Simulation summary

1. SrAu₃Si₂ [No. 12]: PET-OMat-S (machine-learned potential) Voigt–Reuss–Hill shear modulus 21.04 GPa, modulus of elasticity (Hill average) 57.89 GPa, Voigt-Reuss-Hill Poisson ratio ν_VRH 0.376, longitudinal wave speed cL in a polycrystal 3.270 km s⁻¹, transverse elastic wave velocity in the polycrystal 1.460 km s⁻¹, θD^el 178.9 K
2. Ta₂V₄FeIr [No. 6]: PET-OMat-S (machine-learned potential) Voigt–Reuss–Hill shear modulus 93.20 GPa, modulus of elasticity (Hill average) 245.2 GPa, highest zone-center phonon frequency of the computed cell 349.0 1/cm, enthalpy of mixing ΔH_mix from the Pm-3 end members V₆FeIr and Ta₆FeIr 41.17 meV atom⁻¹, Voigt-Reuss-Hill Poisson ratio ν_VRH 0.315, longitudinal wave speed cL in a polycrystal 5.436 km s⁻¹
3. FePd₃Cu [No. 12]: EAM (force field) Voigt–Reuss–Hill shear modulus 48.56 GPa, modulus of elasticity (Hill average) 133.0 GPa, Voigt-Reuss-Hill Poisson ratio ν_VRH 0.369, longitudinal wave speed cL in a polycrystal 4.689 km s⁻¹, transverse elastic wave velocity in the polycrystal 2.133 km s⁻¹, θD^el 299.6 K
4. MgLi₂SiSTe₃ [No. 8]: PBEsol Voigt–Reuss–Hill shear modulus 11.82 GPa, modulus of elasticity (Hill average) 31.63 GPa, highest zone-center phonon frequency of the computed cell 462.9 1/cm, Voigt-Reuss-Hill Poisson ratio ν_VRH 0.338, longitudinal wave speed cL in a polycrystal 3.605 km s⁻¹, transverse elastic wave velocity in the polycrystal 1.783 km s⁻¹
5. MnNiFe₆Co₆ [No. 38]: MACE-MPA-0 (machine-learned potential) Voigt–Reuss–Hill shear modulus 68.48 GPa, modulus of elasticity (Hill average) 182.8 GPa, highest zone-center phonon frequency of the computed cell 287.6 1/cm, enthalpy of mixing ΔH_mix from the Fmm2 end members MnFe₃Co₃ and NiFe₃Co₃ -13.40 meV atom⁻¹, Voigt-Reuss-Hill Poisson ratio ν_VRH 0.334, longitudinal wave speed cL in a polycrystal 5.798 km s⁻¹
6. Co₂Zn₂Ga [No. 127]: PET-OMat-S (machine-learned potential) Voigt–Reuss–Hill shear modulus 55.13 GPa, modulus of elasticity (Hill average) 144.5 GPa, elastic stiffness c11 201.5 GPa, elastic stiffness c12 126.2 GPa, elastic stiffness c13 85.51 GPa, elastic stiffness c33 165.7 GPa
7. FeCoPt [No. 44]: SevenNet-0 (machine-learned potential) Voigt–Reuss–Hill shear modulus 46.59 GPa, modulus of elasticity (Hill average) 128.1 GPa, Voigt-Reuss-Hill Poisson ratio ν_VRH 0.375, longitudinal wave speed cL in a polycrystal 4.183 km s⁻¹, transverse elastic wave velocity in the polycrystal 1.871 km s⁻¹, θD^el 268.1 K
8. CsRb3KNaAs2 [P3m1]: PET-OMat-S (machine-learned potential) Voigt–Reuss–Hill shear modulus 4.16 GPa, modulus of elasticity (Hill average) 11.13 GPa, highest zone-center phonon frequency of the computed cell 137.2 1/cm, enthalpy of mixing ΔH_mix from the P-6m2 end members Rb₄KNaAs₂ and Cs₄KNaAs₂ 2.490 meV atom⁻¹, Voigt-Reuss-Hill Poisson ratio ν_VRH 0.338, longitudinal wave speed cL in a polycrystal 2.368 km s⁻¹
9. Rb2Pt4SeS5 [Cm]: PET-OMat-S+D3(BJ) (machine-learned potential) Voigt–Reuss–Hill shear modulus 16.70 GPa, modulus of elasticity (Hill average) 42.76 GPa, highest zone-center phonon frequency of the computed cell 344.4 1/cm, enthalpy of mixing ΔH_mix from the R-3m end members RbPt₂Se₃ and RbPt₂S₃ 2.321 meV atom⁻¹, Voigt-Reuss-Hill Poisson ratio ν_VRH 0.280, longitudinal wave speed cL in a polycrystal 2.821 km s⁻¹
10. NbVO₅ [No. 129]: PBEsol Voigt–Reuss–Hill shear modulus 47.13 GPa, modulus of elasticity (Hill average) 121.3 GPa, elastic stiffness c11 230.0 GPa, elastic stiffness c12 62.46 GPa, elastic stiffness c13 53.67 GPa
11. ZrSnSSe₃ [No. 6]: SevenNet-0+D3(BJ) (machine-learned potential) Voigt–Reuss–Hill shear modulus 15.40 GPa, modulus of elasticity (Hill average) 39.57 GPa, Voigt-Reuss-Hill Poisson ratio ν_VRH 0.285
12. InGa₂AlS₆ [No. 15]: PBEsol Voigt–Reuss–Hill shear modulus 33.05 GPa, modulus of elasticity (Hill average) 86.08 GPa, Voigt-Reuss-Hill Poisson ratio ν_VRH 0.302, longitudinal wave speed cL in a polycrystal 5.456 km s⁻¹, transverse elastic wave velocity in the polycrystal 2.905 km s⁻¹
13. Ba₃Zn₂P₄ [No. 12]: PBEsol Voigt–Reuss–Hill shear modulus 32.35 GPa, modulus of elasticity (Hill average) 80.29 GPa, Voigt-Reuss-Hill Poisson ratio ν_VRH 0.241, longitudinal wave speed cL in a polycrystal 4.381 km s⁻¹, transverse elastic wave velocity in the polycrystal 2.558 km s⁻¹, θD^el 289.3 K
14. Ca2Co5Ge4 [C2/m]: PET-OMat-S (machine-learned potential) Voigt–Reuss–Hill shear modulus 45.60 GPa, modulus of elasticity (Hill average) 116.1 GPa, highest zone-center phonon frequency of the computed cell 323.9 1/cm, Voigt-Reuss-Hill Poisson ratio ν_VRH 0.273, longitudinal wave speed cL in a polycrystal 4.895 km s⁻¹, transverse elastic wave velocity in the polycrystal 2.734 km s⁻¹
15. SrAuP [No. 109]: MACE-MPA-0 (machine-learned potential) Voigt–Reuss–Hill shear modulus 29.69 GPa, modulus of elasticity (Hill average) 76.82 GPa, elastic stiffness c11 103.9 GPa, elastic stiffness c12 28.06 GPa, elastic stiffness c13 42.98 GPa, elastic stiffness c33 130.9 GPa
16. AcCuF6 [R-3m]: SevenNet-0 (machine-learned potential) Voigt–Reuss–Hill shear modulus 27.33 GPa, modulus of elasticity (Hill average) 75.16 GPa, elastic stiffness c11 145.5 GPa, elastic stiffness c12 78.84 GPa, elastic stiffness c13 71.80 GPa, elastic stiffness c33 167.4 GPa
17. Bi₄SiGeO₁₀ [No. 8]: MACE-MPA-0 (machine-learned potential) Voigt–Reuss–Hill shear modulus 41.62 GPa, modulus of elasticity (Hill average) 101.1 GPa, highest zone-center phonon frequency of the computed cell 889.6 1/cm, enthalpy of mixing ΔH_mix from the Cmc21 end members Bi₂SiO₅ and Bi₂GeO₅ 2.348 meV atom⁻¹, Voigt-Reuss-Hill Poisson ratio ν_VRH 0.215, longitudinal wave speed cL in a polycrystal 3.880 km s⁻¹
18. TaWMo₄Al₂ [No. 166]: PET-MAD-S 1.6 (machine-learned potential) Voigt–Reuss–Hill shear modulus 76.96 GPa, modulus of elasticity (Hill average) 204.9 GPa, elastic stiffness c11 322.0 GPa, elastic stiffness c12 151.1 GPa, elastic stiffness c13 134.0 GPa, elastic stiffness c33 338.3 GPa
19. Mn4PSbAs2 [Cm]: MACE-MPA-0 (machine-learned potential) Voigt–Reuss–Hill shear modulus 59.05 GPa, modulus of elasticity (Hill average) 125.8 GPa, highest zone-center phonon frequency of the computed cell 294.8 1/cm, enthalpy of mixing ΔH_mix from the Pm end members Mn₄PAs₃ and Mn₄PSb₃ 40.26 meV atom⁻¹, Voigt-Reuss-Hill Poisson ratio ν_VRH 0.065, longitudinal wave speed cL in a polycrystal 4.186 km s⁻¹
20. CuI₂Br [No. 11]: PET-MAD-S 1.6 (machine-learned potential) Voigt–Reuss–Hill shear modulus 9.24 GPa, modulus of elasticity (Hill average) 23.68 GPa, Voigt-Reuss-Hill Poisson ratio ν_VRH 0.281, longitudinal wave speed cL in a polycrystal 2.428 km s⁻¹, transverse elastic wave velocity in the polycrystal 1.341 km s⁻¹, θD^el 140.0 K
21. Na2ScSbS4 [P2/m]: r2SCAN Voigt–Reuss–Hill shear modulus 34.17 GPa, modulus of elasticity (Hill average) 84.09 GPa, Voigt-Reuss-Hill Poisson ratio ν_VRH 0.230, longitudinal wave speed cL in a polycrystal 5.441 km s⁻¹, transverse elastic wave velocity in the polycrystal 3.220 km s⁻¹, θD^el 382.1 K
22. TiIn₃Al₄N₈ [No. 156]: PET-OMat-S (machine-learned potential) Voigt–Reuss–Hill shear modulus 61.81 GPa, modulus of elasticity (Hill average) 162.0 GPa, elastic stiffness c11 223.2 GPa, elastic stiffness c12 95.21 GPa, elastic stiffness c13 92.99 GPa, elastic stiffness c33 280.2 GPa
23. Yb2Ni4As3P [Amm2]: MACE-MPA-0 (machine-learned potential) Voigt–Reuss–Hill shear modulus 46.24 GPa, modulus of elasticity (Hill average) 120.7 GPa, highest zone-center phonon frequency of the computed cell 334.0 1/cm, enthalpy of mixing ΔH_mix from the I4/mmm end members YbNi₂P₂ and YbNi₂As₂ -0.293 meV atom⁻¹, Voigt-Reuss-Hill Poisson ratio ν_VRH 0.305, longitudinal wave speed cL in a polycrystal 4.312 km s⁻¹
24. Y₃IrCuNiAl₃ [No. 174]: SevenNet-0 (machine-learned potential) Voigt–Reuss–Hill shear modulus 21.40 GPa, modulus of elasticity (Hill average) 59.52 GPa, highest zone-center phonon frequency of the computed cell 295.7 1/cm, enthalpy of mixing ΔH_mix from the P-62m end members Y₃IrNi₂Al₃ and Y₃IrCu₂Al₃ -2.052 meV atom⁻¹, Voigt-Reuss-Hill Poisson ratio ν_VRH 0.391, longitudinal wave speed cL in a polycrystal 4.322 km s⁻¹